Hf2Ta2C3(001) slab (C2/m, monoclinic), slab: large by RPBE → RPBE ΔE_ads(*F) -2.36 eV